HSE06 on r2SCAN geometries gives an O atom (bonded to 2 In and 1 Ga; 3.66 Å from the defect) at an O vacancy (charge +2; the missing O was bonded to 1 In, 1 Ga and 1 Zn; nearest metals Zn at 2.0 Å, In at 2.3 Å, Ga at 2.5 Å, Zn at 3.1 Å and In at 3.3 Å) in a-InGaZnO4 (cooling rate 270 K/ps) (remark: such values missed their lab check; a learned potential made the glass) a ¹⁷O C_Q of 6.11 MHz.